Computed values

We ran transition-state theory on r²SCAN+rVV10 on the reaction [C11H19O2]* + Mo(CO)6 → [C11H19O2]Mo(CO)5* + CO at a full inhibitor layer of 2,2,6,6-tetramethyl-3,5-heptanedione (enol) (bound by Hthd + NH2* → C11H19O2* + NH3; 1.7 per nm²) on amorphous Si3N4, surface groups: 4.3 NH2/nm² + 4.3 NH/nm² (1.16 nm² cell, gas at 10 Pa) (remark: not checked against measurements; its edge-sharing tetrahedra may be unusually reactive; one patch of a glass that a learned potential made; the slab has a lower form; with estimated vibrations) and found that its Arrhenius activation energy of the surface reaction starting from the adsorbed state at 250 °C is 1.98 eV, its base-10 logarithm of the Arrhenius A factor for reaction from the adsorbed precursor state in s⁻¹ at 250 °C is 12.2, its log10(k/s⁻¹) from the adsorbed state at 250 °C is -6.9, its log10 of the reverse rate constant in s⁻¹ at 250 °C is 8.8 and its log10 of the reactive sticking probability at 250 °C is -20.3.